Computed values

- monoclinic ZrO2 (P21/c), Li dopant on a Zr site (Li_Zr), total spin moment of 0 μB in the -1 charge state and 1 μB in the -2 charge state: DD-r²SCAN (remark: one charge is never the lowest (negative U); one vibration describes it poorly; such values missed their lab check) effective vibrational energy ħΩ of the charge -1 state along the -1/-2 configuration coordinate 102 meV, effective vibrational energy ħΩ of the charge -2 state along the -1/-2 configuration coordinate 38 meV
- 4H-SiC, complex formed by interstitial F and the C self-interstitial (F_i–C_i), 4H polytype, charge -2, spin 1/2, about Cs symmetry, nucleus: Si with 5 C at 1.86 to 1.95 Å, 1.87 Å from the atom with the most spin: HSE06 (remark: the isotropic part lacks core polarization) weakest principal silicon-29 hyperfine coupling 21.3 MHz, ²⁹Si principal hyperfine coupling constant (intermediate in magnitude) 21.7 MHz, ²⁹Si HF tensor principal value A_ii (largest in magnitude) 22.1 MHz
- H atom transfer from adsorbed CH2CCH2 to the Al-terminated RuAl(100) surface, leaving CH2CCH*: RPBE//rev-vdW-DF2 (remark: not checked against measurements) ΔE of reaction with adsorbates at infinite separation 0.48 eV
- process TaOF2(g) + e⁻ → TaF2(g) + O⁺(g) + 2e⁻: B2GP-PLYP-D3(BJ)//ωB97X-D3(BJ) (remark: not checked against measurements; a ground state's spin is unsure) thermochemical threshold E_th(0 K) 21.79 eV